Calculated properties

compound  space group  functional  result
V₂Ru₃  I4/mmm  r2SCAN  reflectivity (450 nm) 66 %; reflectivity (550 nm) 67 %; reflectivity (633 nm) 66 %; reflectivity (650 nm) 65 %
Hf₄GeC₂Bi  P6̄m2  r2SCAN  unscreened plasma frequency 5.45 eV; rms band velocity at the Fermi level 6.98 ×10⁵ m/s; ρ_0 × λ 12.0 ×10⁻¹⁶ Ω m²; smallest intraband plasma frequency 2.64 eV; maximum plasma frequency 6.41 eV; ρ_0λ along the best axis 8.75 ×10⁻¹⁶ Ω m²
BaLaAlO4  P212121  r2SCAN  second-order elastic constant C11 202 GPa; second-order elastic constant C12 60.4 GPa; second-order elastic constant C13 71.5 GPa; second-order elastic constant C22 192 GPa; second-order elastic constant C23 80.2 GPa; second-order elastic constant C33 198 GPa
Cs₂LiEuI₆  Fm3̄m  r2SCAN+rVV10  europium 5d density of states at the Fermi energy per eV per europium atom 0.015; europium 4f density of states at the Fermi energy per eV per europium atom 1.87; iodine 5p density of states at the Fermi energy per eV per iodine atom 0.77
NbVCo₂Ge₂  Pm  r2SCAN shifted to the HSE06 gap  principal refractive index at 589 nm (axis nearly normal to the ab plane) 5.93; real part of the refractive index at 589 nm with the electric field 6° off the a axis 6.05; n_b(589 nm) 6.07
CsK₂AsF₆  P2₁/c  r2SCAN  energy above the convex hull 96 meV/atom; cohesive energy E_c 3.70 eV per atom; mass density 3.40 g/cc
Ca₃Pd₂Ga₇  R3̄m  r2SCAN  E_form -0.58 eV per atom
Ca₁₂MgAg₆  Im3̄  r2SCAN  V/N 31.8 Å³/atom
NaCa₂TcH₆  Fm3̄m  r2SCAN  H NQR frequency ν_NQR (highest line) 0.061 MHz
Hf₂SnC MAX phase  -  r2SCAN  ratio of absorption cross-section to particle volume for a small sphere suspended in water at wavelengths of 400 to 700 nm 13 μm²/μm³; ratio of absorption cross-section to particle volume for a small sphere suspended in water at wavelengths of 700 to 1350 nm 6.9 μm²/μm³
YCuSi  P6̄m2  r2SCAN  bulk elastic modulus 103 GPa
Ba₂Pd₂Bi  C2/c  r2SCAN+rVV10  average Bader volume of Ba 26.9 Å^3; average Bader volume of Pd 25.9 Å^3; average Bader volume of Bi 34.9 Å^3